* In₃Pd₂ (#164): PBEsol electronic density of states near the Fermi level (within about 0.2 eV) 0.287 states/eV per atom, polycrystalline shear modulus in the Voigt-Reuss-Hill approximation 45.76 GPa, E_VRH 120.3 GPa, single-crystal elastic constant C11 164.6 GPa, single-crystal elastic constant C12 84.42 GPa, single-crystal elastic constant C13 68.09 GPa
* beta-Sn (I41/amd): PBEsol electronic density of states near the Fermi level (within about 0.2 eV) 0.471 states/eV per atom, average vF 12.85 10⁵ m/s, ħω_p (directional average) 9.188 eV, intraband plasma frequency ωp (E ∥ ab) 9.430 eV, intraband plasma energy for polarisation parallel to the c axis 8.684 eV, ρ0λ averaged over transport directions 8.111 10⁻¹⁶ Ω m²
* O1-TiLiS₂, biaxially strained by +0.8% in the (11-20) plane: r2SCAN electronic density of states near the Fermi level (within about 0.2 eV) 0.542 states/eV per atom, average vF 3.534 10⁵ m/s, ħω_p (directional average) 3.688 eV, ρ0λ averaged over transport directions 14.91 10⁻¹⁶ Ω m², energy relative to the unstrained structure 0.994 meV per atom, direction-averaged in-plane stress σip (positive for tension) 1.209 GPa
* Au5Sn (R32): vdW-DF-cx electronic density of states near the Fermi level (within about 0.2 eV) 0.270 states/eV per atom